crystal & symmetry & system & theory & remark & result \\
\hline
GaAlBN$_3$ & Cmc2$_1$ & neutral N self-interstitial, relative to the pure elements, supercell of 24 atoms & PET-OMat-S+D3(BJ) (machine-learned potential) & - & defect formation energy 2.2 eV \\
Ca$_3$Ni$_4$In$_4$ (001) surface & I$\bar{4}$3m & 11.5 Å thick film & DFT-LDA & - & electron work function 4.3 eV \\
IrNi$_4$ (100) surface & I4/m & 8.4 Å thick film & DFT-LDA & doubtful & electron work function 5.0 eV \\
Pd$_5$Au (010) surface & C2/m & 16.6 Å thick film & PET-OMat-S (machine-learned potential) & - & surface energy 1.5 J/m2 \\
In7GaSe8 & R3m & sheet, 1 layer & r2SCAN+rVV10 & doubtful & E$_{vac}$ − E$_{VBM}$ 6.3 eV \\
Y$_3$Sc$_2$ (001) surface & C2/c & 8.3 Å thick film & r²SCAN & - & mean nearest-neighbour (NN) spacing 3.197 Å; film thickness (nucleus to nucleus) 7.082 Å; minimum interatomic distance 3.033 Å \\
Cu$_2$GeSSe$_2$ (100) surface & Cmc2$_1$ & 17.3 Å thick film & GGA-PBEsol & - & surface energy 0.2 J/m2 \\
CsMnAs & P4/nmm & Al substituting for Mn, 1 in 8 & SOGGA11 & doubtful: it includes the strain energy of another functional's geometry & substitution energy -0.6 eV \\
In$_6$AlGa$_3$P$_4$As$_6$ & Pm & - & GGA-PBEsol & - & average volume per atom 25 Å^3/atom \\
BaAuIn$_2$Ge (100) surface & I4mm & 7.0 Å thick film & GGA-PBEsol & - & surface energy 0.7 J/m2 \\
Zr$_5$In$_3$ (110) surface & Fmmm & 5.1 Å thick film & HSE & doubtful: it includes the strain energy of another functional's geometry & surface energy 1.4 J/m2 \\
ZrTa$_3$C$_4$ & R$\bar{3}$m & neutral vacant Zr site, relative to the pure elements, supercell of 32 atoms & MACE-MPA-0 (machine-learned potential) & - & defect formation energy 5.6 eV \\
Hf$_2$TiSiO$_8$ & I$\bar{4}$m2 & Bi replacing Ti, on 1 of 4 sublattice sites & MS1 & - & total magnetic moment per cell 1 Bohr magnetons; largest atomic spin magnetic moment 0.328 Bohr magnetons \\
K$_2$C$_4$N$_4$IBr & C2/m & - & PET-MAD-S 1.6 (machine-learned potential) & - & enthalpy of formation 0.0 eV atom⁻¹ \\
RbLiH2Cl4 & I222 & - & TASK & - & hole effective mass (harmonic mean over directions) 2.028 m_e \\
Co$_4$AgSe$_8$ (001) surface & F$\bar{4}$3m & 10.0 Å thick film & HSE12 & - & electronic density of states near the Fermi level (within about 0.2 eV) 0.292 states/eV per atom \\
V$_2$Pt$_3$Pd & Cmmm & - & HSE & - & theoretical E$_{gap}$ 0.0 eV \\
Hf$_3$Fe$_2$Ni & P4/mmm & neutral vacant Ni site, 24-atom supercell & GGA-PBEsol & - & electronic density of states near the Fermi level (within about 0.4 eV) 0.761 states/eV per atom \\
Zr2WVC4 & R3m & (11-20) surface, 7.9 Å film & HSE & - & theoretical E$_{gap}$ 0.0 eV \\
MnC2O6 & R-3 & sheet, 2 layers & HISS & - & E$_{vac}$ − E$_{VBM}$ 9.8 eV \\
V$_5$Ru$_6$Si (010) surface & Cmmm & 19.0 Å thick film & N12 & - & electron work function 4.4 eV \\
GeSi$_2$C$_2$Sn & Pmm2 & N replacing C (next to 4 Si), on 1 of 8 sublattice sites & GGA-PBEsol & - & substitution energy -0.7 eV \\
CdIn$_2$SeTe$_3$ & P1 & neutral Te-on-Cd antisite defect, relative to the pure elements, supercell of 35 atoms & BEEF-vdW & doubtful: it includes the strain energy of another functional's geometry & defect formation energy 2.2 eV \\
YPdAuIn (110) surface & F$\bar{4}$3m & 9.6 Å thick film & r2SCAN+SOC & - & electron work function 3.6 eV \\
NiAuSn2 & Pmmn & (010) surface, 9.0 Å film & SevenNet-l3i5 (machine-learned potential) & - & surface energy 0.6 J/m2 \\
BiGaO$_3$ (001) surface & Pnma & 10.8 Å thick film & HSE & doubtful: the cells may differ in a second way, such as a distortion that only some of them made, so their differences needn't come from the stated change & electron affinity 1.8 eV \\
Ba2MnO4 & I4/mmm & Rb substituting for Ba, 1 in 10 & HSE & not the ground state & electronic density of states near the Fermi level (within about 0.4 eV) 0.150 states/eV per atom; spin polarization ratio near the Fermi energy -62.18 %; total magnetic moment per cell 16 Bohr magnetons; largest atomic spin magnetic moment 2.684 Bohr magnetons \\
MgTi$_3$O$_6$ & - & (11$\bar{2}$0) surface slab, around 8 Å in thickness, indices relative to the ordered structure's axes, outermost O exchanged for N & HSE & - & theoretical minimum direct energy gap 2.285 eV \\
AgSnSiAs$_3$ & P1 & - & PET-MAD-S 1.6 (machine-learned potential) & - & isotropic aggregate V$_S$ 2.122 km s⁻¹; Debye temperature from elastic constants 241.9 K \\
Ga$_5$P$_3$As$_2$ (100) surface & C2 & 8.7 Å thick film & r²SCAN & - & mean nearest-neighbour (NN) spacing 2.423 Å; film thickness (nucleus to nucleus) 7.741 Å; minimum interatomic distance 2.344 Å \\
Zr2TiGa2 & C2/m & Nb substituting for Ti, 1 in 7 & r²SCAN & - & electronic density of states near the Fermi level (within about 0.4 eV) 0.872 states/eV per atom \\
Cd$_2$ZnSSe$_2$ & P3m1 & neutral vacant S site (next to 1 Cd and 3 Zn), relative to the pure elements, supercell of 36 atoms & PET-OMat-S (machine-learned potential) & - & defect formation energy 2.6 eV \\